Calculated properties

Q: What does DFT-HSE06 give for SrBa3Na4As4 in P-43m?
A: The theoretical band-gap energy is 1.5 eV.

Task: estimate the DFT-PBEsol result for Nb2Ta2CN in P3m1 (+2% biaxial strain in the (11-20) plane, other dimensions held).
Answer: theoretical band-gap energy 0.0 eV

Q: What does DFT-PBEsol give for RhPSe in P2_13 (at 10 GPa)?
A: The theoretical band-gap energy is 1.2 eV.

Q: What does DFT-r2SCAN give for Mo2SiGe in Amm2?
A: The theoretical band-gap energy is 0.0 eV.

Q: What does DFT-PBEsol give for In2Mg2BrCl5 in I4/mmm?
A: The theoretical band-gap energy is 3.0 eV.

Task: estimate the DFT-HSE06 result for Al5Ga3P8 in P3m1.
Answer: theoretical band-gap energy 2.3 eV

Q: What does DFT-HSE06 give for GaAg2MgBa in Imm2 (remark: doubtful: it relaxed to a cell whose proportions differ from the given one's by over 8%)?
A: The theoretical band-gap energy is 0.0 eV.

Q: What does HSE06+D3(BJ) give for Si2Sb2TeSe5 in P1 (at 1 GPa)?
A: The theoretical band-gap energy is 0.8 eV.